* HfZrPtAu (P4mm, No. 99): RPA@r2SCAN ΔH_mix relative to HfZrAu2 (P4mm) and HfZrPt2 (P4mm) 9.294 meV atom⁻¹